orthorhombic SrMoO₃ / HSE03 / calculated band gap: 0.00 eV
BiSF (P6₃mc, No. 186) / HSE06+D3(BJ) / calculated band gap: 2.38 eV